Zn2HfO4 (No. 55), (010)-oriented surface, 4.8 Å slab
functional: hybrid DFT (HSE06)
computed smallest valence-to-conduction band gap at the same k-point: 4.555 eV